| crystal | symmetry | functional | result |
|---|---|---|---|
| Ru2NiAl | P4/mmm | r2SCAN meta-GGA | density ρ 9.444 g/cc; mean nearest-neighbour (NN) spacing 2.542 Å; lattice parameter a 4.142 Å; c 2.949 Å; mean bond length between the Ni site and its 8 nearest neighbours 2.542 Å |
| Ga4B3P7 | R3 | DFT (PBEsol) | hole effective mass mh* harmonically averaged over directions 0.296 m_e |